[PET-OMAD-S (machine-learned potential)] anti-CdCl2-type diyttrium carbide, -0.8% isotropic strain within the (0001) plane: energy relative to the unstrained cell = 1.398 meV/atom, mean in-plane stress, positive in tension = -1.258 GPa